Calculated properties

When the (4 4 -1) face of Ru-Al compound RuAl (#221) (unreconstructed, vicinal to (110), second lowest-energy edge termination in PBEsol at midway chemical potentials, whose least coordinated atom is Ru with 7 neighbours, with 0.5 fewer Al atoms per period than the crystal and its terraces would have) is calculated with RPBE on rescaled PBEsol geometries (remark: not checked against measurements), the surface energy γ (chemical potentials midway between the pure elements' limits) is 2.5 J/m2.
When the reaction Ga(acac)2* + F* → Ga vacancy + GaF(acac)2(g) at a top Ga atom (originally bonded to 5 F) on a-GaF3 (1.39 nm² cell) is calculated with HSE06-D3(BJ)//r2SCAN+rVV10 (remark: not checked against measurements; a state may be metastable; one site of one small amorphous model), the energy cost of releasing the etch product from the surface into the gas phase is 2.83 eV.
We ran scalar-relativistic r2SCAN on the Zn–Tc pair (neutral atoms, isolated) (lowest electronic state found) and found that its energy spacing of the two most stable electronic configurations identified at an interatomic distance of 0.6 Å is 0.76 eV, its energy spacing of the two most stable electronic configurations identified at an interatomic distance of 0.7 Å is 0.75 eV, its energy spacing of the two most stable electronic configurations identified at an interatomic distance of 0.8 Å is 0.71 eV, its energy spacing of the two most stable electronic configurations identified at an interatomic distance of 0.9 Å is 0.78 eV, its energy spacing of the two most stable electronic configurations identified at an interatomic distance of 1 Å is 0.88 eV and its energy spacing of the two most stable electronic configurations identified at an interatomic distance of 1.1 Å is 0.21 eV.
When the aqueous cleavage of the Si-O bond of Si(OH)2-O in the ring Si(OH)2O(SiH2O) (a cluster model of strained SiO2) by acid hydrolysis with H3O⁺ (3 further explicit waters, etchant at 1 mol/L, associative path) is calculated with LC-ωPBE-D3(BJ)/SMD//B3LYP-D4 (remark: this method missed its lab check; the change with temperature is unreliable; probably too high, as the hydronium must stay beside the bond), the log₁₀(k_TST/s⁻¹) per bond (80 °C, [etchant] = 1 M) is 3.5 and the log₁₀(k_TST/s⁻¹) per bond (160 °C, [etchant] = 1 M) is 3.5.
We ran PBEsol on a substitutional Si impurity at the Ni site (Si_Ni) in B2 NiAl (#221) (remark: not checked against measurements) and found that its change in defect formation energy at -1.5% volumetric strain under hydrostatic deformation is 81 meV, its change in defect formation energy at +1.5% volumetric strain under hydrostatic deformation is -80 meV, its formation energy shift under -2% in-plane biaxial strain on (001) is 52 meV, its formation energy shift under +2% in-plane biaxial strain on (001) is -105 meV, its strain-induced shift in formation energy, uniaxial stress along [100], ε = -1% is 7 meV and its strain-induced shift in formation energy, uniaxial stress along [100], ε = +1% is -14 meV.
When the B-vacancy pair (B_Ge–V_Si) in zinc-blende SiGe (#216) (an ordered alloy, charge -1, spin 1, about C3v symmetry, nucleus: Si with 4 Ge at 2.40 to 2.41 Å, 6.2 Å from the atom with the most spin, mean of 6 alike) is calculated with HSE06 (remark: the ground state is unsure), the local spin population from Voronoi analysis is 0.018 electrons, the net s-electron spin within the atom's projector augmented-wave sphere is 0.001 electrons and the Np↑ − Np↓ in the atom's PAW sphere is 0.007 electrons.
When an O atom (bonded to 1 In, 1 Ga and 1 Zn; 3.63 Å from the defect) at an O vacancy holding one H (charge -1; as H on metal; the missing O was bonded to 1 In, 1 Ga and 2 Zn; nearest metals Zn at 1.9 Å, Ga at 1.9 Å, In at 2.3 Å, Zn at 2.4 Å and Ga at 3.5 Å) in low-density amorphous structure of InGaZnO4 at 5.53 grams per cubic centimetre is calculated with LAK on r2SCAN geometries (remark: such values missed their lab check; a learned potential made the glass; it may ionize in a larger cell; metals trap two of the electrons, and in HSE06 such forms are almost never as stable as charge +1), the ¹⁷O quadrupolar coupling constant C_Q is 3.78 MHz.
When the reaction EtOH → OEt* + H* (by O-H scission, opening one of the surface's Si-O bonds; EtOH = ethanol) on a-SiO2 with a surface OH coverage of 4.1 per nm² (1.45 nm² cell) is calculated with ωB97M-V//r2SCAN+rVV10 (remark: r2SCAN+rVV10 missed its lab check on barriers; a lower path may exist; one patch of a glass that a learned potential made; the slab has a lower form), the reaction barrier from the adsorbed state is 1.45 eV and the transition-state energy relative to the separated reactants is 0.48 eV.